Calculated properties

Formula & Case & Theory & Remark & Result \\
\hline
an O vacancy holding one H in amorphous In-Ga-Zn oxide (In:Ga:Zn = 1:3:6) & mean over sites & HSE06 (relaxed in HSE06) & a learned potential made the glass; not checked against measurements & reaction energy per H atom for vacancy filling by H2 gas (negative if favourable), vacancy charge 0 empty and +1 filled, EF at the conduction band minimum -0.26 eV; reaction energy per H atom for vacancy filling by H2 gas (negative if favourable), vacancy charge +2 empty and +1 filled, EF at the conduction band minimum -0.68 eV \\
gaseous Hf(NMe2)4 & name: tetrakis(dimethylamido)hafnium (TDMAH) & ωB97M-V//ωB97X-D3(BJ) & the ion is at best metastable & Hf 5d contribution to the orbital occupied by the extra electron at the optimized anion geometry 48 %; Hf 6s contribution to the orbital occupied by the extra electron at the optimized anion geometry 23 %; N 2p contribution to the orbital occupied by the extra electron at the optimized anion geometry 4 %; fraction of the excess-electron orbital not spanned by the occupied free-atom shells at the anion equilibrium geometry 15 %; r.m.s. radius of the attached electron's orbital in the geometry-optimised anion 2.3 Å \\